Computed values

When tantalum titanium tungsten carbide (TaTi₂W₃C₃) (P3m1, No. 156) is calculated with HSEsol, the density of states within about 0.2 eV of the Fermi level is 0.301 states/eV per atom.
When Pb₂CdSSe₂ (Imm2, No. 44) is calculated with DFT-r2SCAN (remark: doubtful), the hole mass (harmonic mean over directions) is 0.306 m_e.
When wurtzite ZnS (P63mc) (at 2 GPa) is calculated with DFT-HSE06, the calculated band gap is 3.43 eV. In experiments on ZnS (2H, P63mc) at ambient pressure, the band gap is 3.91 eV (2 K, gap at Gamma).
When CoSe₂ (cobalt diselenide) (Pnnm, No. 58) (constrained to the CoTe₂ lattice) is calculated with DFT-PBEsol (remark: doubtful), the density of states within about 0.2 eV of the Fermi level is 0.596 states/eV per atom.